Calculated properties

crystal; space group; system; method; remark; result
rutile TiO₂ with 2 Ti replaced by Ga and 1 oxygen vacancy in a supercell of 8 formula units; -; lowest-energy configuration found, (101) film epitaxially strained to RuO₂, space group P1, ideal rutile axes, single domain at 0 K and constant strain; r2SCAN+rVV10 with PBEsol's Born charges and ε∞; "this method missed its lab check; for one orientation of the dopants; r2SCAN+rVV10 missed a lab check of how strain shifts anatase's soft mode; undoped rutile TiO2 comes out much too soft"; "out-of-plane induced polarization at 1 MV/cm (softer sense) 6.86 μC/cm2; stored energy density U (E = 1 MV/cm, out of plane, softer polarity) 3.47 J/cm³"
4H-silicon carbide; P6₃mc, hexagonal; Be(C) center, 4H structure, k site of the C sublattice, defect charge -2, 1e20 defects per cm³, BTE-RTA at 300 K, phonon-carrier scattering excluded; r2SCAN + T-matrix and Boltzmann transport; "this method missed its lab check on dopants that give free carriers; the defect's scattering is probably a little low; the change in the bonds probably reaches beyond the atoms calculated"; "frequency below which phonons contribute 50% of κ_L 3.8 THz; MFP at the 50% point of the phonon thermal conductivity accumulation function 980 nm"